Simulation summary

## Ba3PtIn2 [C2/c]
DFT (r2SCAN) results
number of 5p electrons per barium atom in filled states: 6.0
centre of gravity of the occupied Ba 5p states with respect to the Fermi energy: -14.16 eV
number of 5d electrons per platinum atom in filled states: 9.4
centre of gravity of the occupied Pt 5d states with respect to the Fermi energy: -2.72 eV
number of 5s electrons per indium atom in filled states: 1.5
centre of gravity of the occupied In 5s states with respect to the Fermi energy: -5.31 eV

## rhombohedral AlZr₂C [R-3m, rhombohedral]
DFT (r2SCAN) results
lightness in the CIE L*a*b* color space: 75
redness (a*): 2
CIELAB b*: 1
chroma in the CIE L*a*b* colour space: 2

## orthorhombic Ir₅NbTi₆ [Cmmm, orthorhombic]
DFT (r2SCAN) results
mean atoms-in-molecules (AIM) basin volume for Ti: 9.2 Å³
mean atoms-in-molecules (AIM) basin volume for Nb: 16.9 Å³
mean atoms-in-molecules (AIM) basin volume for Ir: 21.8 Å³

## beta-PbO₂ [P4₂/mnm, tetragonal]
DFT (r2SCAN) results
orbital-resolved DOS at E_F for Pb 6s (eV⁻¹ per Pb atom): 0.004
orbital-resolved DOS at E_F for Pb 6p (eV⁻¹ per Pb atom): 0.001
orbital-resolved DOS at E_F for O 2p (eV⁻¹ per O atom): 0.061